Calculated properties

Q: What does r2SCAN+U give for La3GdCu2O8 (P4mm, no. 99)?
A: The per-atom electron population of the occupied Gd(4f) states is 7.1, the centre of gravity of the occupied Gd 4f states with respect to the top of the valence band is -2.30 eV, the per-atom electron population of the occupied Cu(3d) states is 9.3, the centre of gravity of the occupied Cu 3d states with respect to the top of the valence band is -3.87 eV, the per-atom electron population of the occupied O(2p) states is 4.8 and the centre of gravity of the occupied O 2p states with respect to the top of the valence band is -1.73 eV.

Task: estimate the r2SCAN result for Y10Sn3As3 (P-62m, no. 189).
Answer: per-atom electron population of the occupied Y(4d) states 2.1, EF-referenced center of mass of the occupied Y 4d partial DOS -1.97 eV, per-atom electron population of the occupied Sn(5s) states 1.3, EF-referenced center of mass of the occupied Sn 5s partial DOS -7.82 eV, per-atom electron population of the occupied Sn(5p) states 3.2 and EF-referenced center of mass of the occupied Sn 5p partial DOS -2.31 eV

Task: estimate the r2SCAN+rVV10 result for HgGaPaBr6 (P-31c, no. 163).
Answer: per-atom electron population of the occupied Hg(5d) states 10, centre of gravity of the occupied Hg 5d states with respect to the top of the valence band -4.54 eV, per-atom electron population of the occupied Ga(4s) states 1.9, centre of gravity of the occupied Ga 4s states with respect to the top of the valence band -3.49 eV, per-atom electron population of the occupied Ga(4p) states 0.9 and per-atom electron population of the occupied Pa(6d) states 2.6

Q: What does r2SCAN+rVV10 give for Ba2FePaS5 (Cmc21, no. 36)?
A: The per-atom electron population of the occupied Ba(5p) states is 6.0, the centre of gravity of the occupied Ba 5p states with respect to the top of the valence band is -13.12 eV, the per-atom electron population of the occupied Fe(3d) states is 6.5, the centre of gravity of the occupied Fe 3d states with respect to the top of the valence band is -2.84 eV, the per-atom electron population of the occupied Pa(6d) states is 2.8 and the per-atom electron population of the occupied Pa(5f) states is 1.7.

Task: estimate the r2SCAN result for VCuSi2 (P4/nmm, no. 129).
Answer: per-atom electron population of the occupied V(3d) states 4.3, EF-referenced center of mass of the occupied V 3d partial DOS -2.04 eV, per-atom electron population of the occupied Cu(3d) states 9.7, EF-referenced center of mass of the occupied Cu 3d partial DOS -4.01 eV, per-atom electron population of the occupied Si(3p) states 2.9 and EF-referenced center of mass of the occupied Si 3p partial DOS -4.52 eV

Task: estimate the r2SCAN result for alpha-Li3Sc2(PO4)3.
Answer: per-atom electron population of the occupied Sc(3d) states 1.2, centre of gravity of the occupied Sc 3d states with respect to the top of the valence band -3.32 eV, per-atom electron population of the occupied P(3p) states 1.0, centre of gravity of the occupied P 3p states with respect to the top of the valence band -4.92 eV, per-atom electron population of the occupied O(2p) states 5.1 and centre of gravity of the occupied O 2p states with respect to the top of the valence band -2.59 eV

Q: What does r2SCAN give for Cs2Sb2B2O7 (P-3m1, no. 164)?
A: The per-atom electron population of the occupied Cs(5p) states is 5.9, the centre of gravity of the occupied Cs 5p states with respect to the top of the valence band is -6.90 eV, the per-atom electron population of the occupied Sb(5s) states is 1.4, the centre of gravity of the occupied Sb 5s states with respect to the top of the valence band is -5.98 eV, the per-atom electron population of the occupied Sb(5p) states is 1.7 and the centre of gravity of the occupied Sb 5p states with respect to the top of the valence band is -3.12 eV.

Q: What does r2SCAN give for Ti3Co2Si4 (C2/m, no. 12)?
A: The per-atom electron population of the occupied Ti(3d) states is 3.0, the EF-referenced center of mass of the occupied Ti 3d partial DOS is -2.23 eV, the per-atom electron population of the occupied Co(3d) states is 8.0, the EF-referenced center of mass of the occupied Co 3d partial DOS is -2.44 eV, the per-atom electron population of the occupied Si(3p) states is 3.1 and the EF-referenced center of mass of the occupied Si 3p partial DOS is -4.17 eV.